First-principles data

When a defect pair of the lithium interstitial and a calcium substitutional on hafnium in monoclinic hafnium dioxide (P2_1/c) (charge -1, atom: Li with 5 O at 1.89 to 2.26 Å, 1 Ca at 2.33 Å and 1 Hf at 2.63 Å, part of the defect) is calculated with HSE06 ΔSCF on r2SCAN geometries (remark: such values missed their lab check, which had only other elements), the Li 1s core-level binding energy shift relative to substitutional Li on the Hf site in charge state -3 is 0.90 eV.